Computed values

CaCoGa5 [P4/mmm] was studied in r2SCAN, where its mean Bader charge (Ca) equals 1.23 e, its mean Bader charge (Co) equals -0.57 e and its mean Bader charge (Ga) equals -0.13 e. BPN3H9 [P21/c, monoclinic] was studied in r²SCAN+rVV10, where its mean Bader charge (B) equals 1.71 e, its mean Bader charge (P) equals 2.27 e, its mean Bader charge (N) equals -1.60 e and its mean Bader charge (H) equals 0.09 e. Within r2SCAN, InTiS2 [R-3m, rhombohedral] is found to have a mean Bader charge (In) of 0.36 e, a mean Bader charge (Ti) of 1.78 e and a mean Bader charge (S) of -1.07 e. Within r²SCAN+rVV10, KTaH2Cl8 [P-1, triclinic] is found to have a mean Bader charge (K) of 0.89 e, a mean Bader charge (Ta) of 2.63 e, a mean Bader charge (H) of 0.37 e and a mean Bader charge (Cl) of -0.53 e. Within r2SCAN, UOsB4 [Cmmm] is found to have a mean Bader charge (U) of 1.73 e, a mean Bader charge (Os) of -0.09 e and a mean Bader charge (B) of -0.41 e. half-Heusler ScNiSb was studied in r2SCAN, where its mean Bader charge (Sc) equals 1.54 e, its mean Bader charge (Ni) equals -0.84 e and its mean Bader charge (Sb) equals -0.71 e. La3Rh4Si4 [I-43m, cubic] was studied in r2SCAN, where its mean Bader charge (La) equals 1.48 e, its mean Bader charge (Rh) equals -1.14 e and its mean Bader charge (Si) equals 0.04 e. Within r2SCAN, BaSbF7 [P-1, triclinic] is found to have a mean Bader charge (Ba) of 1.77 e, a mean Bader charge (Sb) of 3.41 e and a mean Bader charge (F) of -0.74 e. Within r²SCAN+rVV10, KAg2IrBr8 [P-1, triclinic] is found to have a mean Bader charge (K) of 0.83 e, a mean Bader charge (Ag) of 0.60 e, a mean Bader charge (Ir) of 0.73 e and a mean Bader charge (Br) of -0.35 e. Within r²SCAN+rVV10, C8H12Cl2CuN6 [P21/c, monoclinic] is found to have a mean Bader charge (Cu) of 1.10 e, a mean Bader charge (C) of 0.63 e, a mean Bader charge (N) of -0.98 e, a mean Bader charge (H) of 0.09 e and a mean Bader charge (Cl) of -0.67 e. MnFe2Ga3 [Cmmm, orthorhombic] was studied in r2SCAN, where its mean Bader charge (Mn) equals 0.36 e, its mean Bader charge (Fe) equals 0.08 e and its mean Bader charge (Ga) equals -0.17 e. Within r2SCAN, LaNiCu2 [R3m] is found to have a mean Bader charge (La) of 1.40 e, a mean Bader charge (Ni) of -0.59 e and a mean Bader charge (Cu) of -0.41 e.